Q: What does DFT-PBE give for a neutral missing Ti atom (v(Ti)) (site 1 of 3) in Ti₄Pt₄Ge₃Si (space group Amm2) (24-atom cell, chemical potentials of the pure elements) (remark: doubtful: it includes the strain energy of another functional's geometry)?
A: The formation energy is 3.93 eV.

Task: estimate the DFT-PBEsol result for a neutral Te vacancy (next to 2 Pd and 1 Pt) in PtPdTe4 (space group P2/m) (24-atom cell, from the pure elements).
Answer: formation energy 1.69 eV

Task: estimate the PBEsol+D3(BJ) result for the neutral Li interstitial (Liᵢ) in cubic perovskite KMgF₃ (40-atom cell, chemical potentials of the pure elements) (remark: doubtful: it includes the strain energy of another functional's geometry).
Answer: formation energy 3.09 eV

Task: estimate the DFT-r2SCAN result for the neutral Sb self-interstitial (Sbᵢ) in GaAl₄Sb₅ (space group Cm) (30-atom cell, chemical potentials of the pure elements) (remark: doubtful: it includes the strain energy of another functional's geometry).
Answer: formation energy 3.33 eV

Q: What does DFT-PBEsol give for a neutral Rb antisite on the Au site (Rb(Au)) in RbAuSe (space group Cmcm) (+1.5% biaxial (001) strain, 24-atom supercell, elemental reference states)?
A: The formation energy is -0.24 eV.

Task: estimate the DFT-PBE result for a neutral missing As atom (v(As)) in In₂Ga₂N₃As (space group Pm) (32-atom cell, chemical potentials of the pure elements).
Answer: formation energy 1.46 eV

Q: What does vdW-DF give for a neutral missing S atom (v(S)) (site 3 of 3) in TaMoS₃Se (space group P3m1) (24-atom cell, chemical potentials of the pure elements) (remark: doubtful: it includes the strain energy of another functional's geometry)?
A: The formation energy is 2.69 eV.

Task: estimate the DFT-PBEsol result for a neutral Cu interstitial in CdZn2S2Se (space group I-4m2) (30-atom cell, from the pure elements).
Answer: formation energy 2.30 eV

Q: What does vdW-DF-C09 give for a neutral Te vacancy (site 8 of 8) in WTiMo2Te8 (space group P3m1) (36-atom cell, from the pure elements) (remark: doubtful: it includes the strain energy of another functional's geometry)?
A: The formation energy is 2.70 eV.

Q: What does DFT-PBEsol give for a neutral Si antisite on the Cd site (Si(Cd)) in CdZnSiO₄ (space group I2₁2₁2₁) (28-atom cell, chemical potentials of the pure elements)?
A: The formation energy is 0.61 eV.

Task: estimate the DFT (LDA) result for a neutral Ge-on-Te antisite (site 4 of 4) in hexagonal GeSb4Te7 (space group P-3m1) (36-atom cell, from the pure elements).
Answer: formation energy 1.47 eV

Q: What does DFT-r2SCAN give for a neutral missing Cu atom (v(Cu)) in Cu₂TlTe₂ (space group I4/mmm) (25-atom cell, chemical potentials of the pure elements)?
A: The formation energy is 0.55 eV.

Task: estimate the DFT-PBEsol result for a neutral Nb antisite on the Ti site (Nb(Ti)) (site 1 of 3) in Ti₅NbN₆ (space group C2/m) (36-atom cell, chemical potentials of the pure elements).
Answer: formation energy 1.48 eV

Task: estimate the DFT-PBEsol result for a neutral Si interstitial in Zn4GeSiO8 (space group I-4) (28-atom cell, from the pure elements).
Answer: formation energy 1.90 eV

Q: What does DFT-r2SCAN give for the neutral N interstitial (Nᵢ) in TaW (space group Cmmm) (32-atom simulation cell, W-rich chemical potentials)?
A: The formation energy is -1.22 eV.

Q: What does LAK give for a neutral Sb antisite on the P site (Sb(P)) in Al₅PAs₃Sb (space group R3m) (40-atom cell, chemical potentials of the pure elements) (remark: doubtful: it includes the strain energy of another functional's geometry)?
A: The formation energy is 1.55 eV.

Q: What does PET-OMAD-S (machine-learned potential) give for a neutral missing Pt atom (v(Pt)) in PtSeTe (space group P3m1) (27-atom cell, chemical potentials of the pure elements)?
A: The formation energy is 1.77 eV.

Q: What does PET-OMat-S (machine-learned potential) give for a neutral Te antisite on the Mo site (Te(Mo)) in ZrMoTe₈ (space group P422) (40-atom cell, chemical potentials of the pure elements)?
A: The formation energy is 2.12 eV.

Q: What does DFT-PBEsol give for a neutral missing Co atom (v(Co)) (site 1 of 2) in G-phase Zr₆Co₇Al₁₆ (29-atom cell, chemical potentials of the pure elements)?
A: The formation energy is 1.82 eV.

Q: What does DFT-r2SCAN give for a neutral Hf vacancy (site 1 of 2) in Hf3ZrO8 (space group Pmm2) (24-atom cell, from the pure elements)?
A: The formation energy is 17.03 eV.

Q: What does PET-MAD-S 1.6 (machine-learned potential) give for a neutral missing P atom (v(P)) in SnP₃ (space group R-3m) (32-atom simulation cell, P-rich chemical potentials)?
A: The formation energy is 1.34 eV.

Task: estimate the DFT-r2SCAN result for the neutral Sn self-interstitial (Snᵢ) in cubic YSn₃ (32-atom simulation cell, Y-rich chemical potentials).
Answer: formation energy 3.78 eV

Task: estimate the vdW-DF result for a neutral missing O atom (v(O)) (site 1 of 4) in CaZrNb₂O₈ (space group C2) (24-atom cell, chemical potentials of the pure elements) (remark: doubtful: it includes the strain energy of another functional's geometry).
Answer: formation energy 5.79 eV

Task: estimate the SevenNet-l3i5 (machine-learned potential) result for the neutral P self-interstitial (Pᵢ) in TaNb₅AsP₅ (space group Cm) (36-atom cell, chemical potentials of the pure elements).
Answer: formation energy 2.44 eV